First-principles data

Within WC, Hf4Co7Ge6 [Im-3m, No. 229] (remark: doubtful: the average over energy may be far from the value at the Fermi level itself, and can even change the other way) is found to have a DOS within ~0.4 eV of E_F of 0.451 states/eV per atom.

Within PET-OMAD-S (machine-learned potential), CdSn2O3 [C2/m] (-1.2% uniaxial strain along [010]) is found to have an average volume per atom of 17.5 Å3/atom.

BaSr2Zr3O9 [P-3m1] was studied in DFT (PBEsol), where its average electron effective mass equals 0.48 mₑ.

Within DFT (PBEsol), Co6TiSiGe5 [P6mm, No. 183] is found to have an average volume per atom of 12.3 Å3/atom.